At the GGA-PBEsol level, Ga6NAs5 [P3m1] shows a volume of 20.8 Å³ per atom.

According to GGA-PBEsol, Sr4Au4AsPBi2 [P3m1] has a volume of 26.2 Å³ per atom.

According to r²SCAN, TiPtIn [P63/mmc] has a density of states within about 0.2 eV of the Fermi level of 0.631 states/eV per atom.

At the r²SCAN level, PtCu3Al6 [P3m1, No. 156] shows a volume of 15.0 Å³ per atom.

According to SOGGA, CoAuAl [F-43m] (remark: not the ground state) has a density of states within about 0.2 eV of the Fermi level of 1.752 states/eV per atom, a mean Fermi velocity of 1.796 10⁵ m/s, a spin polarisation near the Fermi level of -74.19 % and a largest spin moment on one atom of 1.422 μB.

According to GGA-PBEsol, Ag2As2SeS5 [Cm] (at 3 GPa) has a volume of 20.4 Å³ per atom.

At the GGA-PBEsol level, Zr6PdSe2 [P-62m, No. 189] shows a density of states within about 0.2 eV of the Fermi level of 0.577 states/eV per atom.

At the r²SCAN level, Hf5Ni3 [P4/mmm, No. 123] shows a volume of 17.2 Å³ per atom.

According to BLYP, Ni3Pb [Pm-3m] (on the lattice of Pd3Pb) has a magnetic moment of 0.00 μB per atom.

At the HSE level, Ag2AsPO6 [C2/m] shows a calculated band gap of 3.00 eV.

According to MACE-MPA-0 (machine-learned potential), Rb2NiCl5 [I4mm, No. 107] has a formation energy of -1.37 eV per atom.

According to OFR2, FeCu8 [I4/mmm] has a density of states within about 0.2 eV of the Fermi level of 0.612 states/eV per atom, a spin polarisation near the Fermi level of -52.89 % and a largest spin moment on one atom of 2.668 μB.

At the HSE level, Rh5Mn [P-3m1, No. 164] (remark: doubtful) shows a volume of 13.8 Å³ per atom.

At the PBEsol+DMFT level, Ba4Co [Fdd2] shows a largest lasting moment of a d shell in the paramagnet of 0.215 μB, a largest instantaneous moment of a d shell of 1.225 μB and a mass enhancement of the quasiparticles of 1.139.

According to r²SCAN, In4GeS3 [I4/mmm, No. 139] (under 2 GPa pressure) has a volume of 21.5 Å³ per atom.

At the PET-MAD-S 1.6 (machine-learned potential) level, Mg2GaSbN4 [Pmc21, No. 26] shows a formation energy of -0.52 eV per atom.

At the GGA-PBEsol level, Ni12AlP3 [P4/mmm, No. 123] (under 6 GPa pressure) shows a volume of 10.1 Å³ per atom.

According to PBEsol+DMFT, Hf2Ti2Cr3N7 [R3m, No. 160] has a largest lasting moment of a d shell in the paramagnet of 1.924 μB and a largest instantaneous moment of a d shell of 2.450 μB.

At the SevenNet-l3i5 (machine-learned potential) level, Sr3RuO6 [R-3] shows a volume of 16.3 Å³ per atom.

According to r²SCAN, Y6ScGaN8 [P2/m, No. 10] ((001) biaxial strain, ε = -1.5%) has an electron effective mass of 0.24 electron masses.

According to TASK, CaY3Al8 [R3m, No. 160] has a density of states within about 0.4 eV of the Fermi level of 0.447 states/eV per atom.

According to HSE, Ca2CeAgS4 [P2/m, No. 10] (remark: doubtful) has a calculated band gap of 1.46 eV.

At the r²SCAN level, In2Al4PSb5 [Cm, No. 8] ((001) biaxial strain, ε = -3.6%) shows a calculated smallest direct gap of 0.694 eV.

At the SevenNet-l3i5 (machine-learned potential) level, DyIrInGa4 [P4/mmm, No. 123] shows a formation energy of -0.54 eV per atom.

According to GGA-PBEsol, Sr2Zn4GeSi3 [P-4m2, No. 115] has a formation energy of -0.34 eV per atom.

According to rev-vdW-DF2, NbPt2Se4Te2 [Cm] has a density of 8.371 g/cm³, a mean distance to the nearest neighbour of 2.566 Å, a lattice constant a of 19.21 Å, a lattice constant b of 3.718 Å, a lattice constant c of 5.858 Å and a β of the conventional cell of 91.56 °.

According to GGA-PBEsol, gamma′-Ni3Al [Pm-3m] (+1.6% uniaxial strain along [111]) has a volume of 11.0 Å³ per atom.

According to GGA-PBEsol, Rb2KCu3Bi2 [R-3m, No. 166] has a volume of 30.4 Å³ per atom.

At the v2-sregTM level, HfMo3Se2Te6 [P3m1, No. 156] (under uniaxial strain of -1.2% in the [0001] direction) (remark: doubtful: the run may have ended in a false, metastable or unconverged electronic or spin state) shows a density of states within about 0.4 eV of the Fermi level of 0.269 states/eV per atom.

At the PET-OMat-S (machine-learned potential) level, PdAuIn4 [P4/mmm, No. 123] shows a shear modulus (Hill average) of 25.04 GPa, a Young's modulus (Hill average) of 65.41 GPa, an elastic constant C11 of 88.58 GPa, an elastic constant C12 of 36.97 GPa, an elastic constant C13 of 42.50 GPa and an elastic constant C33 of 84.64 GPa.

According to MACE-MPA-0 (machine-learned potential), TaNi7 [Fm-3m, No. 225] has a formation energy of -0.12 eV per atom.

At the PET-OMat-S (machine-learned potential) level, LaMn2Sn2N [Cmmm, No. 65] shows a bulk modulus of 78 GPa.